Computed values

Calculations on Ga$_{4}$N$_{3}$As in P3m1 (under biaxial strain of +3% in the (10$\bar{1}$0) plane, other dimensions fixed) with HSE12 yield an electronic DOS in a window of about ±0.2 eV centered on the Fermi energy of 0.062 states/eV per atom.

Calculations on TiTe$_{2}$S in P2$_{1}$/m with rVV10 yield an electronic DOS in a window of about ±0.2 eV centered on the Fermi energy of 0.260 states/eV per atom.

Calculations on Zr2PdAl3 in R-3m with PBEsol yield an electronic DOS in a window of about ±0.2 eV centered on the Fermi energy of 1.016 states/eV per atom, a G$_{H}$ of 76.97 GPa, a polycrystalline Young's modulus (Hill) of 193.9 GPa, an elastic constant C$_{11}$ of 242.2 GPa, an elastic constant C$_{12}$ of 68.29 GPa and an elastic constant C$_{13}$ of 86.42 GPa.

With r2SCAN, we obtain for TaNbMoSi6 in P2 an electronic DOS in a window of about ±0.2 eV centered on the Fermi energy of 0.284 states/eV per atom.

With PBEsol+SOC, we obtain for Ni6InSb in P-6m2 an electronic DOS in a window of about ±0.2 eV centered on the Fermi energy of 0.693 states/eV per atom.

With BEEF-vdW, we obtain for SrPtAl2 in R3m an electronic DOS in a window of about ±0.2 eV centered on the Fermi energy of 0.512 states/eV per atom and an avg. Fermi velocity v$_{F}$ of 5.332 10⁵ m/s.

Calculations on EuPd2Pt2Ag in Imm2 with MS-B86bl yield an electronic DOS in a window of about ±0.2 eV centered on the Fermi energy of 1.839 states/eV per atom, a spin polarisation in the vicinity of the Fermi level of 62.99 % and a maximum site-projected spin moment of 6.405 μ_B.

Calculations on TaRh2 in Cmmm (+1.6% biaxial strain in the (001) plane) with HSEsol+SOC yield an electronic DOS in a window of about ±0.2 eV centered on the Fermi energy of 0.299 states/eV per atom, an energy difference ΔE with respect to the unstrained lattice of 10.16 meV/atom and a mean in-plane stress (negative in compression) of 6.806 GPa.

Calculations on In$_{4}$NPAs$_{2}$ in P3m1 (under biaxial strain of +3% in the (10$\bar{1}$0) plane, other dimensions fixed) with r2SCAN+SOC yield an electronic DOS in a window of about ±0.2 eV centered on the Fermi energy of 0.089 states/eV per atom, an energy difference ΔE with respect to the unstrained lattice of 20.51 meV/atom and a mean in-plane stress (negative in compression) of 4.184 GPa.

With r2SCAN-L, we obtain for Heusler GaRu$_{2}$Nb in Fm$\bar{3}$m an electronic DOS in a window of about ±0.2 eV centered on the Fermi energy of 0.058 states/eV per atom.

Calculations on ZrNbMoPd in F-43m with SCAN yield an electronic DOS in a window of about ±0.2 eV centered on the Fermi energy of 0.793 states/eV per atom and an avg. Fermi velocity v$_{F}$ of 3.733 10⁵ m/s.

With PBEsol, we obtain for Sn$_{3}$FeMn$_{2}$ in Cmmm an electronic DOS in a window of about ±0.2 eV centered on the Fermi energy of 0.485 states/eV per atom, a spin polarisation in the vicinity of the Fermi level of -39.03 %, a G$_{H}$ of 72.50 GPa, a polycrystalline Young's modulus (Hill) of 181.6 GPa, a maximum site-projected spin moment of 2.235 μ_B and a Poisson's ratio ν$_{H}$ in the Hill approximation of 0.253.

Calculations on TiAlC2 in P4/mmm with r2SCAN yield an electronic DOS in a window of about ±0.2 eV centered on the Fermi energy of 0.516 states/eV per atom and an avg. Fermi velocity v$_{F}$ of 4.456 10⁵ m/s.

Calculations on NbV$_{2}$Sb in Ama2 with TM yield an electronic DOS in a window of about ±0.2 eV centered on the Fermi energy of 0.619 states/eV per atom.

With r2SCAN+D3(BJ), we obtain for Pt3SSe3Te2 in P3m1 an electronic DOS in a window of about ±0.2 eV centered on the Fermi energy of 0.233 states/eV per atom.

Calculations on Zr$_{3}$TaC$_{2}$N$_{2}$ in Cmmm with optB88-vdW yield an electronic DOS in a window of about ±0.2 eV centered on the Fermi energy of 0.297 states/eV per atom.

Calculations on W$_{5}$TaTi$_{2}$ in C2/m (+3% (001) biaxial strain) with LDA yield an electronic DOS in a window of about ±0.2 eV centered on the Fermi energy of 0.856 states/eV per atom.

With LDA (VWN), we obtain for ScGeS in P4/nmm an electronic DOS in a window of about ±0.2 eV centered on the Fermi energy of 0.331 states/eV per atom.

Calculations on Ir$_{3}$Ru$_{3}$V$_{2}$ in P$\bar{6}$m2 with OFR2 yield an electronic DOS in a window of about ±0.2 eV centered on the Fermi energy of 1.166 states/eV per atom.

Calculations on SnGe3C2 in Cm (at 8 GPa) with HSE06 yield an electronic DOS in a window of about ±0.2 eV centered on the Fermi energy of 0.230 states/eV per atom.

Calculations on hafnium monosilicide in Cmcm with LDA yield an electronic DOS in a window of about ±0.2 eV centered on the Fermi energy of 0.249 states/eV per atom and a ΔE relative to Pnma of 1.55 meV/atom.

Calculations on GaIrMg in I4mm (+1% (001) biaxial strain) with LDA (VWN) yield an electronic DOS in a window of about ±0.2 eV centered on the Fermi energy of 0.444 states/eV per atom and an avg. Fermi velocity v$_{F}$ of 3.478 10⁵ m/s.

With optB86b-vdW, we obtain for Ca2N2F in C2/c (-2% biaxial strain in the (001) plane) an electronic DOS in a window of about ±0.2 eV centered on the Fermi energy of 0.293 states/eV per atom.

With TM, we obtain for ZnCuNiMg in F$\bar{4}$3m (pressurized to 7.5 GPa) an electronic DOS in a window of about ±0.2 eV centered on the Fermi energy of 0.398 states/eV per atom and an avg. Fermi velocity v$_{F}$ of 8.016 10⁵ m/s.